We ran PBEsol ΔSCF on r²SCAN+rVV10 geometries on an O atom (bonded to C, and to Al of the surface) of intact adsorbed acetylacetone (enol) on bare amorphous Al2O3 (coverage 0.90 per nm²) (remark: one small patch, and a learned potential made the glass; at best metastable, as a reacted form is lower) and found that its O 1s core-level binding energy (CLBE, from the surface's pre-adsorption vacuum level, aligned to one measured peak) is 537.45 eV and its XPS chemical shift of O 1s from the substrate component is 0.56 eV.
We ran r²SCAN ΔSCF on r²SCAN+rVV10 geometries on a surface O atom (bonded to Si, and to B of the adsorbate; 0.5 Å below the adsorbate-free surface's top heavy atom; one of 2 alike) beside the adsorbed product of the step O-H* + O-B(OH)2* → (O)2B(OH)* + H2O (earlier: BCl3 binds at O-H and loses Cl as HCl, then H2O replaces the grafted group's Cl with OH, releasing HCl (twice)) on amorphous SiO2 surface with OH at an areal density of 4.1 nm⁻² (coverage 0.69 per nm²) (remark: its lab check passed, but had no case like this; one small patch, and a learned potential made the glass; the surface is metastable, as it has a lower form; the product may have lower forms) and found that its O 1s core-level binding energy (CLBE, from the surface's pre-adsorption vacuum level, aligned to one measured peak) is 538.58 eV, its XPS chemical shift of O 1s from the substrate component is 0.37 eV, its initial-state term of ΔE_B(O 1s) relative to the substrate line is 0.00 eV and its final-state contribution to the O 1s core-level shift relative to the substrate peak is 0.37 eV.